Formula	Symmetry	System	Functional	Remark	Result
gaseous TeCl(OMe)	-	name: chloro(methoxo)tellurium	G0W0@ωB97X-D3(BJ)//ωB97X-D3(BJ)	not checked against measurements	IE of occupied level 2, numbered from the top with degenerate levels merged 11.1 eV; IE of occupied level 3, numbered from the top with degenerate levels merged 11.5 eV; IE of occupied level 4, numbered from the top with degenerate levels merged 12.2 eV; IE of occupied level 5, numbered from the top with degenerate levels merged 12.5 eV; IE of occupied level 6, numbered from the top with degenerate levels merged 13.1 eV; IE of occupied level 7, numbered from the top with degenerate levels merged 15.4 eV
amorphous Ga-Zn oxide (Ga:Zn = 1:2)	-	O atom (bonded to 2 Ga and 1 Zn; 3.41 Å from the defect) at an O vacancy (charge +2; the missing O was bonded to 1 Ga and 2 Zn; nearest metals Zn at 1.9 Å, Ga at 2.2 Å, Zn at 2.6 Å, Ga at 3.2 Å and Ga at 3.9 Å)	LAK on r2SCAN geometries	such values missed their lab check; a learned potential made the glass; includes a lasting rearrangement of the glass	NQCC C_Q for ¹⁷O 4.57 MHz
Ca- and W-codoped o-HfO2 (Pca2₁), Ca at 6.25% and W at 6.25% of the cation sublattice	-	cell relaxed to zero stress, single Hf28Ca2W2O64 SQS, all units switched together through Pbcm, oxygen penetrating the cation planes	r2SCAN+rVV10	-	average displacement of the anions with respect to the cations 0.698 Å; path-averaged Z* per anion -2.03 e
tetragonal SrTiO3	I4/mcm	Re on Ti's site, charge +2, spin 1/2, about C1 symmetry, nucleus: O with 1 Re at 1.96 Å, 1 Ti at 1.99 Å and 2 Sr at 2.73 to 2.80 Å, 1.96 Å from the atom with the most spin	PBEsol on HSE06 geometries	some of the distortion may be the host's own	¹⁷O isotropic hyperfine coupling constant 1.21 MHz; anisotropic ¹⁷O hyperfine coupling constant b (A∥ = a + 2b) -6.67 MHz; ¹⁷O quadrupolar coupling constant C_Q -2.35 MHz; Voronoi spin population of the atom 0.053 electrons
wurtzite GaN co-doped with Li (12.5% of cation sites) and Si (25% of cation sites)	-	stress-free, one Ga30Si12Li6N48 SQS, most favourable unconstrained ferroelectric reversal path identified in a cell of 48 f.u.	r2SCAN+rVV10	-	saddle-point volume per cation site 21.78 Å³; c/a ratio at the saddle point 1.651; theoretical E_g (at the transition state) 1.4 eV
amorphous Ga-Zn-O with Ga:Zn = 2:1	-	metal with a share of the trapped electrons at an O vacancy (charge 0)	r2SCAN	such values missed their lab check; a learned potential made the glass; some sites include a lasting rearrangement of the glass	⁷¹Ga QCC magnitude (C_Q), max. of 52 sites where the metal is Ga 39.2 MHz; standard deviation (1σ) of the magnitude of the ⁷¹Ga quadrupolar coupling constant C_Q over 52 sites where that atom is Ga 6.8 MHz; average magnitude of ⁷¹Ga C_Q in GaO_3 environments (46 sites) 22.0 MHz; average magnitude of ⁷¹Ga C_Q in GaO_4 environments (6 sites) 17.2 MHz
elementary step CCCHCHCC* + * → CCHCHCC* + C* on Ir(100)	-	-	rev-vdW-DF2	-	length of the breaking C-C bond at the TS 2.22 Å; ν_imag of the transition state (magnitude, slab frozen) 396 cm⁻¹; net Bader charge on the adsorbate in the activated complex -1.08 e; ZPE difference between transition state and initial state -0.05 eV
wurtzite AlN	P6_3mc	Sc-for-Al substitution paired with a B-for-Al substitution (Sc_Al–B_Al), charge +1, spin 1/2, about Cs symmetry, nucleus: Al with 4 N at 1.86 to 1.89 Å, 1.89 Å from the atom with the most spin, mean of 2 alike	DD-PBE0 on HSE06 geometries	the isotropic part lacks core polarization	isotropic component of the aluminum-27 hyperfine interaction -26.7 MHz; ²⁷Al dipolar hyperfine coupling b (A_∥ = a_iso + 2b) 1.36 MHz